Calculated properties

Q: What does HSE06 hybrid DFT give for the (100) surface of Tb2BiO2 (space group I4/mmm) (5.8 Å film)?
A: The total magnetic moment per atom is 2.5 Bohr magnetons per atom.